At the r2SCAN meta-GGA level, the (010) surface plane of MgTi₄N₅ [No. 71] (thickness t = 8.4 Å) shows an E_vac − E_F of 2.7 eV.
According to MS-PBEl, a neutral In-on-Ag antisite in Au3Ag2In [P-6m2] (24-atom cell) has an average DOS within approximately ±0.4 eV of the Fermi level of 0.287 states/eV per atom.
According to HISS, the (010) surface plane of V₂Ru₂Ga [No. 63] (thickness t = 10.6 Å) has a calculated electronic band gap of 0.0 eV.
At the PET-OMAD-S (machine-learned potential) level, a neutral Sc monovacancy (11-fold site) in Sc₆PdSi₂ [No. 157] (relative to the pure elements, supercell of 27 atoms) shows a formation enthalpy of 2.3 eV.
At the BEEF-vdW level, Ir substituting for Al in β-Al2TiO5 [Cmcm] (1 in 12) shows a calculated gap between the highest occupied and lowest unoccupied levels of 1.462 eV.
According to PET-OMat-S (machine-learned potential), Ag7Al [I4/mmm] has a Voigt–Reuss–Hill shear modulus of 23.29 GPa, a Young's modulus (Voigt–Reuss–Hill average) of 64.37 GPa, a second-order elastic constant C11 of 106.0 GPa, a second-order elastic constant C12 of 84.13 GPa, a second-order elastic constant C13 of 82.55 GPa and a second-order elastic constant C33 of 106.0 GPa.
According to DFT-LDA, Bi substituting for Pd in PdSnF6 [P-31c] (16.7% Bi) (remark: doubtful: the average over energy may be far from the value at the Fermi level itself, and can even change the other way) has an average DOS within approximately ±0.4 eV of the Fermi level of 0.513 states/eV per atom.
At the DFT-LDA level, the (001) surface plane of Ca₂RhN₂ [No. 139] (thickness t = 6.1 Å) shows an E_vac − E_F of 2.8 eV.
At the HSE06 hybrid DFT level, the (112̄0) surface plane of Sc₂CS [No. 194] (thickness t = 8.5 Å) shows a calculated minimum vertical band gap of 1.009 eV.
At the DFT (PBEsol) level, Cr2Pd2AgAu3 [Fmmm] shows an average DOS within approximately ±0.4 eV of the Fermi level of 0.652 states/eV per atom, a spin polarization around the Fermi energy of 78.83 %, a Voigt–Reuss–Hill shear modulus of 54.82 GPa, a Young's modulus (Voigt–Reuss–Hill average) of 147.9 GPa, a max. Γ phonon freq. (computed cell) of 218.7 cm-1 and a highest spin moment of any atom of 3.608 μ_B.
At the TM level, Hf3Rh4In [R-3m] shows an average DOS within approximately ±0.4 eV of the Fermi level of 0.704 states/eV per atom.
At the optB88-vdW level, CaHf₅Al₂N₂ [No. 1] (two solute atoms near each other) shows an average DOS within approximately ±0.4 eV of the Fermi level of 0.553 states/eV per atom.